Within r2SCAN meta-GGA, SrPtP6 [C2/m] is found to have a formation enthalpy of -0.54 eV atom⁻¹.

SrFeRhAs2 [C2] was studied in PET-OMat-S (machine-learned potential), where its formation enthalpy equals -0.68 eV atom⁻¹.